Crystal	System	Functional	Remark	Result
*HCHO → *HCO + *H on CH2CHCHCH2*-precovered Mo(110), 1.8 CH2CHCHCH2* nm⁻²	slab cell with a surface area of 1.12 nm²	r2SCAN+rVV10//rev-vdW-DF2	the same calculation in rev-vdW-DF2 missed its lab check on clean surfaces' barriers; the layer has a lower arrangement that the search missed	energy barrier for the surface reaction from the adsorbed initial state 0.42 eV; reverse reaction barrier with respect to separately adsorbed products 1.09 eV; TS energy shift, covered minus clean surface, gas-referenced -0.06 eV
the reaction BH2OC(CH3)(CHC(CH3)(O))* → acac* + BH2* on Ru(10-15)	acac: acetylacetonate	RPBE//rev-vdW-DF2	a lower, chelated state may have been missed	energy barrier for the surface reaction from the adsorbed initial state 0.55 eV
reaction HCOOH* → HCO* + OH* on Rh(111) precovered with 1.3 hfac per nm²	1.57 nm² cell, hfac: hexafluoroacetylacetonate	RPBE//rev-vdW-DF2	the barrier may be too high, as the path starts above the reactants' lowest state	energy barrier for the surface reaction from the adsorbed initial state 0.82 eV; reverse reaction barrier with respect to separately adsorbed products 0.56 eV
decomposition of surface-bound CCCH2CH2CHO to surface-bound CCCH2CH2CO and hydrogen adatom on Ir(100)	-	RPBE//rev-vdW-DF2	-	energy barrier for the surface reaction from the adsorbed initial state 0.01 eV
surface AlH(CH3)2 splitting into AlH(CH3) and CH3, all adsorbed, on Al/Rh-terminated RhAl(110) precovered with 11.9 F per nm²	slab cell with a surface area of 1.01 nm²	RPBE//rev-vdW-DF2	the surface itself rearranges; an adsorbed state may be short-lived; it may split as it lands; the layer has a lower arrangement that the search missed; may include a further rebuilding of the surface	energy barrier for the surface reaction from the adsorbed initial state 0.17 eV
reaction Hf(MeCp)N* → HfN* + (MeCp)* on Hf/N-terminated HfN(100)	-	rev-vdW-DF2	this method missed its lab check; DFT didn't follow the whole path	energy barrier for the surface reaction from the adsorbed initial state 1.03 eV
the reaction SiIN(C(CH3)(NCH3))(CH3)* → SiN(C(CH3)(NCH3))(CH3)* + I* on Ni/Si-terminated NiSi(010) (axes b < a < c)	-	rev-vdW-DF2	this method missed its lab check	energy barrier for the surface reaction from the adsorbed initial state 0.05 eV
reaction Sc(Me-amd)Cp2* → ScCp2* + Me-amd* on Al/Sc-terminated Al3Sc(111) precovered with 2.0 (Cp) per nm²	2.03 nm² cell, Me-amd: N,N'-dimethylacetamidinate	RPBE//rev-vdW-DF2	the barrier may be too high, as the path starts above the reactants' lowest state; the layer rearranges into a higher form than its reference, and a lower one may exist; DFT didn't follow the whole path; the reactant is unbound in this method, so this means little	energy barrier for the surface reaction from the adsorbed initial state 3.33 eV